Within PBEsol, half-Heusler PbPdZr is found to have an E_form of -0.57 eV per atom.

Within MACE-MPA-0 (machine-learned potential), Sr2LuAsO6 (C2/m) is found to have a Hill-averaged shear modulus G_H of 55.80 GPa, a modulus of elasticity (Hill average) of 148.5 GPa, a Hill-averaged Poisson ratio of 0.331, a longitudinal sound speed in the polycrystalline material of 5.733 km s⁻¹, a polycrystalline shear wave velocity of 2.882 km s⁻¹ and a Debye characteristic temperature from elastic data of 410.5 K.

K2ZrTaN6 (potassium zirconium tantalum nitride) (P4/mmm, no. 123) (P4/mmm order with 67% unlike pairs) was studied in PBEsol, where its average DOS within approximately ±0.4 eV of the Fermi level equals 1.015 states/eV per atom and its relative energy vs. Fm-3m ordering equals 9.084 meV/atom.

BaCl2HgO2Pb (Cm, no. 8) (on the lattice of BaPbHgO2Br2) was studied in r²SCAN, where its Debye characteristic temperature from elastic data equals 147.6 K.